Computed values

| formula | system | functional | remark | result |
|---|---|---|---|---|
| the gas-phase reaction Ge(CF3)Cl3 → GeCl3 + CF3 | - | r²SCAN-D4//PBE0-D3(BJ) | - | ΔH_diss(298 K) of the bond 256.3 kJ/mol |
| the gas-phase reaction Ti(NH2)3(NMe2) → Ti(NH2)2(NMe2) + NH2 | - | CCSD(T)//PBE0-D3(BJ) | not checked against measurements | ΔH_diss(298 K) of the bond 370.8 kJ/mol |
| gas-phase reaction Al(SiMe3)3 → Al(SiMe3)2 + SiMe3 | - | ωB97M(2)//PBE0-D3(BJ) | not checked against measurements | ΔH_diss(298 K) of the bond 278.8 kJ/mol |
| gas-phase reaction IrCp(C2Me2)(CO) → IrCp(CO) + butyne | C2Me2: 2-butyne, butyne: 2-butyne | ωB97M-V//PBE0-D3(BJ) | not checked against measurements; a ground state's spin is unsure | ΔH_diss(298 K) of the bond 230.8 kJ/mol; Gibbs free energy of reaction at 298 K and 1 bar 174 kJ/mol; Gibbs free energy of reaction at 500 K and 1 bar 135 kJ/mol; Gibbs free energy of reaction at 700 K and 1 bar 96 kJ/mol |
| gas-phase reaction P(iPr)Cl2 → PCl2 + iPr | - | r²SCAN-D4//PBE0-D3(BJ) | - | ΔH_diss(298 K) of the bond 245.0 kJ/mol |
| the gas-phase reaction SnMe(NH2)3 → SnMe(NH2)2 + NH2 | - | r²SCAN-D4//PBE0-D3(BJ) | not checked against measurements | ΔH_diss(298 K) of the bond 281.7 kJ/mol |
| gas-phase reaction GeH3(OH) → GeH2(OH) + H | - | ωB97M(2)//PBE0-D3(BJ) | - | ΔH_diss(298 K) of the bond 349.2 kJ/mol |
| gas-phase reaction ZnCl(OSiMe3) → ZnCl + OSiMe3 | - | ωB97M-V//PBE0-D3(BJ) | not checked against measurements; unsure, as CCSD(T) disagrees | ΔH_diss(298 K) of the bond 420.6 kJ/mol; Gibbs free energy of reaction at 298 K and 1 bar 373 kJ/mol; Gibbs free energy of reaction at 500 K and 1 bar 339 kJ/mol; Gibbs free energy of reaction at 700 K and 1 bar 305 kJ/mol |